Calculated properties

We ran r2SCAN meta-GGA on a (100) slab of Ag₂Al (C2/c, no. 15) (10.6 Å thick film) and found that its mean distance to the nearest neighbour is 2.702 Å, its distance between the film's outermost nuclei is 9.322 Å and its shortest distance between two atoms is 2.663 Å. We ran HSE06 hybrid DFT on the neutral Si vacancy (VSi) in LuPd₂Si₂ (I4/mmm, no. 139) (25-atom host supercell) and found that its density of states within about 0.4 eV of the Fermi level is 0.386 states/eV per atom.